Relaxed structures from a DFT study of Ar on W's site at the 1/2⟨111⟩ edge dislocation in W (Im-3m)

They can include metastable forms and reference structures, such as a clean host or a free molecule. Learned potentials proposed many of the starting structures, and made any amorphous part.

The defect in the dipole's cell (ArW608), relaxed in PBEsol with the first 428 atoms held:
609
Lattice="39.8148 0 0 0.4843 31.2347 -2.5757 0 0 7.7272" pbc="T T T"
W 0.711 15.689 -1.291
W 3.355 15.82 -1.294
W 16.659 15.759 -1.286
W 6.01 15.929 -1.294
W 14.012 15.882 -1.284
W 8.679 15.984 -1.291
W 11.351 15.967 -1.287
W 0.592 20.234 -1.29
W 3.272 20.339 -1.292
W 16.762 20.297 -1.286
W 5.967 20.417 -1.292
W 11.377 20.444 -1.288
W 14.076 20.389 -1.286
W 8.672 20.455 -1.29
W 0.388 24.712 -1.285
W 3.152 24.807 -1.289
W 16.925 24.777 -1.291
W 5.909 24.88 -1.291
W 8.663 24.918 -1.29
W 11.415 24.911 -1.289
W 14.168 24.861 -1.289
W 22.781 28.905 -1.29
W 19.92 29.047 -1.291
W 37.164 28.962 -1.287
W 40.011 29.091 -1.287
W 3.028 29.21 -1.289
W 17.08 29.177 -1.29
W 5.849 29.31 -1.29
W 14.257 29.289 -1.29
W 8.653 29.368 -1.291
W 11.45 29.361 -1.29
W 5.374 9.097 -0.057
W 7.901 9.272 -0.063
W 0.574 0.068 -0.001
W 17.627 0.074 -0.002
W 3.426 0.197 -0.001
W 14.772 0.211 -0.003
W 6.273 0.311 -0.003
W 11.928 0.324 0
W 9.102 0.365 -0.002
W 26.237 4.12 -0.001
W 29.012 4.095 0
W 31.789 4.123 0.001
W 23.455 4.192 0
W 34.573 4.195 0
W 20.657 4.295 0.002
W 37.372 4.295 -0.003
W 0.37 4.408 -0.006
W 17.84 4.415 0.005
W 3.21 4.536 -0.01
W 14.991 4.553 0.006
W 6.105 4.687 -0.01
W 12.079 4.715 -0.001
W 9.093 4.819 0
W 23.569 8.638 -0.002
W 26.292 8.576 -0.002
W 29.019 8.553 -0.001
W 31.748 8.574 0.001
W 34.474 8.634 0.002
W 20.855 8.729 0.001
W 37.193 8.722 -0.002
W 18.154 8.838 0.008
W 39.901 8.827 -0.008
W 2.76 8.949 -0.023
W 15.489 8.968 0.026
W 10.375 9.293 0.041
W 18.364 13.384 -0.001
W 39.701 13.363 0
W 2.523 13.502 -0.004
W 15.731 13.528 0.002
W 5.157 13.643 -0.005
W 7.801 13.742 -0.004
W 13.098 13.666 0.002
W 10.452 13.753 0
W 2.43 18.047 -0.005
W 5.097 18.148 -0.005
W 15.82 18.071 0.002
W 7.779 18.21 -0.003
W 10.468 18.217 0
W 13.151 18.166 0.002
W 2.308 22.552 -0.002
W 5.031 22.632 -0.004
W 15.933 22.578 -0.001
W 7.758 22.681 -0.003
W 10.486 22.687 -0.001
W 13.212 22.651 0
W 18.875 26.91 -0.005
W 39.164 26.873 0.003
W 2.158 26.983 0
W 16.072 27.02 -0.002
W 4.952 27.076 -0.002
W 7.733 27.134 -0.003
W 10.508 27.145 -0.002
W 13.285 27.104 -0.001
W 27.611 30.897 -0.001
W 30.434 30.887 0.001
W 24.773 30.992 0
W 33.269 30.965 0
W 21.919 31.124 0
W 36.119 31.087 -0.002
W 38.972 31.217 -0.001
W 12.895 9.13 0.063
W 7.845 6.914 1.249
W 25.276 1.925 1.288
W 28.078 1.872 1.288
W 30.875 1.887 1.288
W 22.458 2.027 1.288
W 33.685 1.962 1.288
W 36.509 2.071 1.286
W 19.623 2.152 1.289
W 39.346 2.193 1.285
W 2.385 2.325 1.284
W 16.77 2.29 1.288
W 13.895 2.44 1.286
W 5.261 2.468 1.286
W 8.141 2.579 1.282
W 11.014 2.568 1.288
W 28.098 6.325 1.287
W 30.85 6.332 1.288
W 22.591 6.436 1.289
W 25.346 6.362 1.287
W 33.605 6.383 1.288
W 19.829 6.534 1.292
W 36.365 6.465 1.286
W 17.058 6.646 1.3
W 39.13 6.564 1.281
W 2.091 6.674 1.271
W 4.908 6.789 1.259
W 14.248 6.765 1.31
W 11.331 6.902 1.325
W 22.728 10.913 1.284
W 36.219 10.936 1.29
W 20.054 11.022 1.287
W 38.894 11.047 1.287
W 17.401 11.149 1.293
W 1.731 11.175 1.279
W 4.355 11.326 1.27
W 14.775 11.3 1.302
W 6.958 11.479 1.267
W 9.565 11.543 1.288
W 12.173 11.461 1.306
W 1.592 15.734 1.284
W 17.539 15.714 1.289
W 14.896 15.844 1.292
W 4.239 15.86 1.281
W 12.24 15.945 1.29
W 6.899 15.955 1.283
W 9.57 15.986 1.287
W 1.483 20.271 1.284
W 17.653 20.261 1.288
W 4.169 20.369 1.283
W 6.868 20.435 1.285
W 12.278 20.431 1.289
W 14.973 20.361 1.29
W 9.574 20.457 1.287
W 1.309 24.746 1.289
W 17.845 24.745 1.283
W 4.072 24.835 1.286
W 15.086 24.836 1.286
W 6.828 24.898 1.285
W 9.58 24.921 1.286
W 12.332 24.899 1.287
W 20.871 29.001 1.285
W 38.115 29.006 1.289
W 1.141 29.131 1.288
W 18.025 29.135 1.285
W 3.97 29.246 1.286
W 6.786 29.336 1.285
W 12.383 29.343 1.285
W 15.196 29.255 1.286
W 9.586 29.374 1.285
W 3.644 8.994 2.544
W 6.228 9.16 2.504
W 8.746 9.3 2.54
W 18.579 0.028 2.575
W 1.525 0.112 2.575
W 4.377 0.238 2.574
W 15.724 0.166 2.573
W 7.218 0.338 2.571
W 12.874 0.291 2.574
W 10.042 0.362 2.574
W 27.163 4.106 2.575
W 29.937 4.099 2.576
W 32.716 4.143 2.576
W 24.384 4.164 2.575
W 35.505 4.226 2.575
W 21.591 4.258 2.577
W 38.308 4.331 2.572
W 1.313 4.449 2.568
W 18.781 4.373 2.579
W 15.946 4.505 2.583
W 4.167 4.583 2.566
W 7.089 4.737 2.574
W 13.058 4.661 2.581
W 10.076 4.81 2.566
W 24.476 8.614 2.573
W 27.2 8.563 2.574
W 29.928 8.555 2.576
W 32.656 8.59 2.577
W 21.758 8.696 2.575
W 35.381 8.661 2.577
W 19.052 8.8 2.581
W 38.098 8.755 2.572
W 0.982 8.865 2.564
W 16.375 8.921 2.593
W 13.754 9.07 2.625
W 11.222 9.255 2.642
W 19.244 13.339 2.574
W 37.936 13.276 2.577
W 0.766 13.408 2.574
W 16.608 13.479 2.577
W 3.401 13.55 2.571
W 13.976 13.623 2.578
W 6.037 13.683 2.571
W 11.336 13.732 2.577
W 8.685 13.758 2.573
W 0.66 17.966 2.572
W 16.705 18.033 2.577
W 3.317 18.084 2.57
W 14.043 18.138 2.578
W 5.99 18.174 2.571
W 8.675 18.219 2.573
W 11.364 18.205 2.576
W 0.498 22.487 2.577
W 16.838 22.548 2.574
W 3.215 22.581 2.572
W 14.12 22.63 2.576
W 5.939 22.653 2.572
W 8.667 22.688 2.573
W 11.395 22.68 2.575
W 19.814 26.871 2.57
W 40.102 26.911 2.577
W 3.09 27.016 2.574
W 17.005 26.986 2.572
W 5.88 27.1 2.573
W 8.658 27.144 2.573
W 11.433 27.137 2.574
W 14.212 27.08 2.574
W 28.553 30.881 2.576
W 31.377 30.904 2.578
W 25.72 30.953 2.575
W 34.218 31.004 2.575
W 22.871 31.078 2.576
W 37.07 31.13 2.574
W 20.015 31.216 2.575
W 3.022 6.712 3.841
W 5.87 6.835 3.829
W 5.223 11.382 3.842
W 7.826 11.514 3.846
W 26.212 1.9 3.864
W 29.01 1.869 3.864
W 31.81 1.906 3.864
W 23.399 1.989 3.863
W 34.625 1.996 3.863
W 20.57 2.109 3.864
W 37.454 2.111 3.861
W 0.48 2.236 3.86
W 17.724 2.243 3.864
W 3.342 2.372 3.86
W 14.856 2.39 3.862
W 6.223 2.512 3.862
W 11.973 2.532 3.86
W 9.099 2.584 3.859
W 26.263 6.345 3.862
W 29.015 6.322 3.863
W 31.768 6.345 3.864
W 23.51 6.408 3.863
W 34.524 6.407 3.863
W 20.75 6.499 3.866
W 37.286 6.497 3.86
W 0.238 6.599 3.854
W 17.984 6.607 3.872
W 15.193 6.724 3.884
W 8.96 6.919 3.85
W 12.319 6.864 3.899
W 20.943 10.983 3.861
W 37.113 10.971 3.865
W 18.283 11.105 3.866
W 39.78 11.088 3.86
W 2.609 11.222 3.852
W 15.648 11.246 3.874
W 13.041 11.413 3.883
W 10.437 11.53 3.874
W 39.646 15.643 3.862
W 18.419 15.668 3.863
W 2.473 15.778 3.858
W 15.778 15.802 3.867
W 5.124 15.897 3.857
W 13.127 15.916 3.867
W 7.788 15.974 3.86
W 10.46 15.981 3.864
W 2.377 20.306 3.859
W 15.868 20.331 3.865
W 5.068 20.395 3.859
W 7.77 20.447 3.861
W 13.178 20.412 3.865
W 10.476 20.453 3.863
W 18.767 24.71 3.857
W 39.28 24.678 3.868
W 2.231 24.778 3.863
W 16.005 24.808 3.861
W 4.99 24.859 3.861
W 7.746 24.911 3.861
W 10.498 24.919 3.862
W 13.25 24.882 3.862
W 36.209 28.917 3.865
W 21.824 28.954 3.861
W 39.063 29.049 3.864
W 18.971 29.092 3.86
W 2.086 29.171 3.863
W 16.137 29.217 3.861
W 4.91 29.28 3.861
W 13.319 29.319 3.861
W 7.72 29.356 3.861
W 10.518 29.371 3.861
W 16.676 0.12 5.149
W 5.325 0.277 5.149
W 13.822 0.253 5.149
W 8.161 0.356 5.148
W 36.438 4.259 5.149
W 39.246 4.369 5.146
W 2.259 4.491 5.142
W 5.133 4.634 5.141
W 11.078 4.768 5.137
W 25.384 8.593 5.149
W 39.001 8.79 5.146
W 1.873 8.905 5.135
W 4.513 9.043 5.108
W 7.064 9.223 5.073
W 20.125 13.295 5.148
W 1.645 13.455 5.149
W 4.278 13.598 5.146
W 6.918 13.717 5.147
W 1.544 18.008 5.147
W 4.206 18.118 5.146
W 6.884 18.195 5.147
W 17.742 22.515 5.148
W 4.122 22.608 5.147
W 6.848 22.669 5.148
W 17.939 26.949 5.147
W 6.806 27.119 5.148
W 9.583 27.148 5.149
W 15.141 27.052 5.149
W 39.438 0.025 5.15
W 2.475 0.155 5.151
W 10.984 0.347 5.151
W 25.311 4.14 5.151
W 28.088 4.098 5.151
W 30.863 4.108 5.152
W 22.524 4.224 5.152
W 33.644 4.167 5.151
W 19.72 4.334 5.154
W 16.896 4.459 5.158
W 14.028 4.606 5.156
W 8.095 4.783 5.159
W 28.11 8.556 5.15
W 30.838 8.562 5.152
W 33.565 8.611 5.153
W 22.663 8.666 5.15
W 36.287 8.69 5.151
W 19.952 8.763 5.154
W 17.263 8.878 5.163
W 14.616 9.017 5.187
W 12.057 9.2 5.225
W 9.556 9.3 5.156
W 38.819 13.319 5.152
W 17.486 13.431 5.151
W 14.854 13.577 5.154
W 12.218 13.703 5.154
W 9.568 13.762 5.15
W 17.589 17.992 5.153
W 14.932 18.106 5.154
W 9.572 18.221 5.15
W 12.259 18.189 5.153
W 1.403 22.52 5.151
W 15.027 22.606 5.151
W 9.577 22.69 5.15
W 12.304 22.668 5.151
W 38.225 26.834 5.155
W 1.223 26.947 5.152
W 4.022 27.047 5.15
W 12.358 27.123 5.15
W 26.667 30.92 5.15
W 29.493 30.878 5.151
W 32.322 30.931 5.152
W 23.822 31.034 5.152
W 35.168 31.045 5.15
W 20.968 31.17 5.151
W 38.021 31.173 5.15
W 27.145 1.883 6.44
W 29.943 1.875 6.44
W 32.746 1.932 6.439
W 24.338 1.955 6.439
W 35.567 2.032 6.438
W 21.515 2.067 6.44
W 18.675 2.197 6.44
W 38.399 2.151 6.436
W 1.431 2.28 6.436
W 15.814 2.339 6.439
W 4.301 2.42 6.437
W 12.933 2.49 6.436
W 7.182 2.55 6.436
W 10.057 2.582 6.439
W 27.181 6.332 6.438
W 29.933 6.325 6.439
W 24.428 6.383 6.439
W 32.686 6.362 6.44
W 35.444 6.435 6.438
W 21.671 6.467 6.441
W 38.208 6.53 6.435
W 1.163 6.636 6.426
W 18.907 6.569 6.446
W 3.961 6.749 6.413
W 6.849 6.882 6.393
W 21.835 10.947 6.436
W 35.324 10.903 6.442
W 38.005 11.008 6.439
W 0.849 11.131 6.433
W 19.167 11.063 6.44
W 16.523 11.196 6.447
W 3.483 11.273 6.424
W 6.089 11.435 6.417
W 8.694 11.537 6.429
W 16.128 6.685 6.456
W 13.293 6.811 6.466
W 10.273 6.922 6.451
W 13.906 11.357 6.457
W 11.304 11.501 6.455
W 19.299 15.622 -1.289
W 27.276 19.727 -1.256
W 29.899 19.705 -1.284
W 32.495 19.815 -1.276
W 24.686 19.888 -1.297
W 22.075 20.048 -1.303
W 35.108 19.967 -1.274
W 37.745 20.111 -1.283
W 19.43 20.181 -1.289
W 28.323 24.302 -1.31
W 25.298 24.433 -1.322
W 34.634 24.493 -1.263
W 22.467 24.559 -1.307
W 37.432 24.604 -1.277
W 19.689 24.673 -1.297
W 28.538 28.66 -1.289
W 31.413 28.693 -1.288
W 25.662 28.756 -1.286
W 34.293 28.821 -1.289
W 31.746 24.369 -1.246
W 26.539 22.061 -0.106
W 29.024 13.026 0
W 31.713 13.046 0.002
W 23.664 13.138 -0.003
W 26.337 13.053 -0.003
W 34.39 13.125 0.002
W 37.052 13.235 0.002
W 21.007 13.253 -0.003
W 26.371 17.528 0.006
W 29.028 17.477 0
W 31.687 17.514 -0.006
W 34.318 17.645 0.002
W 23.742 17.668 -0.003
W 21.112 17.814 -0.002
W 36.95 17.788 0.001
W 18.473 17.949 0.001
W 39.592 17.923 -0.002
W 29.041 21.924 -0.005
W 23.979 22.228 -0.044
W 34.083 22.2 0.048
W 36.722 22.335 0.016
W 21.334 22.364 -0.015
W 18.645 22.48 -0.005
W 39.41 22.451 0.004
W 27.52 26.475 0.013
W 30.497 26.458 -0.013
W 24.567 26.64 -0.006
W 33.462 26.609 0.008
W 21.7 26.785 -0.008
W 36.336 26.75 0.008
W 31.532 22.037 0.109
W 25.418 10.832 1.284
W 28.121 10.789 1.287
W 30.826 10.796 1.288
W 33.529 10.847 1.291
W 25.472 15.327 1.28
W 28.134 15.254 1.281
W 30.804 15.277 1.297
W 33.471 15.349 1.294
W 22.819 15.442 1.284
W 36.122 15.466 1.29
W 20.179 15.577 1.287
W 38.765 15.599 1.287
W 28.163 19.713 1.284
W 30.788 19.713 1.254
W 25.567 19.837 1.276
W 33.378 19.862 1.298
W 22.954 19.996 1.275
W 35.986 20.02 1.303
W 20.315 20.139 1.283
W 38.63 20.153 1.289
W 29.624 24.306 1.304
W 26.279 24.39 1.252
W 32.731 24.408 1.327
W 23.403 24.52 1.264
W 35.573 24.53 1.309
W 20.612 24.636 1.277
W 38.357 24.642 1.296
W 26.623 28.712 1.289
W 29.497 28.658 1.289
W 32.372 28.731 1.286
W 23.74 28.854 1.288
W 35.253 28.87 1.288
W 27.343 22.056 2.453
W 24.828 22.175 2.515
W 27.232 13.036 2.573
W 29.92 13.025 2.577
W 24.553 13.105 2.573
W 32.605 13.07 2.575
W 21.891 13.212 2.573
W 35.279 13.159 2.577
W 27.257 17.495 2.573
W 29.909 17.474 2.567
W 24.619 17.618 2.572
W 32.549 17.566 2.578
W 35.188 17.693 2.579
W 21.992 17.77 2.576
W 37.829 17.834 2.576
W 19.353 17.905 2.576
W 29.834 21.911 2.626
W 34.943 22.247 2.61
W 22.219 22.317 2.558
W 19.544 22.444 2.569
W 37.612 22.376 2.586
W 28.518 26.432 2.584
W 31.505 26.509 2.569
W 25.539 26.583 2.572
W 22.65 26.739 2.567
W 34.427 26.66 2.582
W 37.282 26.793 2.582
W 32.346 22.08 2.659
W 26.437 19.787 3.843
W 24.347 24.479 3.839
W 21.539 24.597 3.849
W 26.317 10.813 3.862
W 29.022 10.787 3.863
W 31.728 10.808 3.864
W 23.624 10.883 3.859
W 34.426 10.875 3.866
W 26.354 15.291 3.858
W 29.027 15.255 3.863
W 31.701 15.28 3.869
W 23.701 15.401 3.859
W 34.357 15.384 3.867
W 21.058 15.532 3.862
W 37.004 15.51 3.865
W 31.626 19.768 3.885
W 23.845 19.941 3.85
Ar 29.034 19.907 3.857
W 34.218 19.913 3.878
W 21.198 20.094 3.857
W 36.863 20.067 3.87
W 18.546 20.221 3.863
W 39.514 20.194 3.863
W 30.738 24.343 3.863
W 27.273 24.357 3.854
W 33.687 24.453 3.891
W 36.504 24.567 3.879
W 27.582 28.676 3.862
W 30.453 28.664 3.867
W 24.7 28.805 3.864
W 33.334 28.776 3.862
W 28.129 13.028 5.149
W 22.777 13.173 5.149
W 25.51 17.583 5.149
W 22.874 17.717 5.148
W 28.233 21.919 5.094
W 25.72 22.111 5.074
W 23.115 22.276 5.121
W 20.443 22.405 5.142
W 29.504 26.421 5.147
W 23.605 26.691 5.144
W 20.755 26.828 5.145
W 30.818 13.03 5.153
W 25.447 13.08 5.151
W 33.5 13.093 5.153
W 36.167 13.196 5.154
W 28.148 17.48 5.159
W 30.8 17.485 5.154
W 33.441 17.597 5.155
W 36.07 17.745 5.151
W 20.234 17.86 5.151
W 38.71 17.879 5.15
W 33.236 22.146 5.219
W 35.838 22.287 5.171
W 38.511 22.415 5.158
W 26.518 26.532 5.156
W 32.487 26.555 5.155
W 35.384 26.706 5.159
W 30.723 22.039 5.27
W 27.219 10.799 6.438
W 29.923 10.788 6.439
W 32.629 10.826 6.442
W 24.519 10.854 6.435
W 27.25 15.285 6.429
W 29.92 15.251 6.445
W 32.583 15.313 6.446
W 24.585 15.365 6.433
W 35.24 15.422 6.443
W 21.939 15.487 6.436
W 37.884 15.554 6.44
